compound	symmetry	functional	result
TbTmS2Br2	Pmm2, orthorhombic	r2SCAN+rVV10	effective mass of electrons along the crystallographic a axis 0.50 mₑ; electron effective mass along [001] 0.93 mₑ; electron mass parallel to the b-axis 1.6 mₑ
CsLiO	Cmce	r2SCAN+rVV10	mean Bader basin volume V_Bader of Cs 34.3 Å3; mean Bader basin volume V_Bader of Li 3.2 Å3; mean Bader basin volume V_Bader of O 20.5 Å3